DFT results

HfO2 (Pbcn, SG 60) (+2% biaxial strain relative to the polar phase's (101) plane, lowest-energy orientation for this phase) was studied in r2SCAN+rVV10, where its average AIM (Bader) charge of Hf equals 2.74 e and its average AIM (Bader) charge of O equals -1.37 e.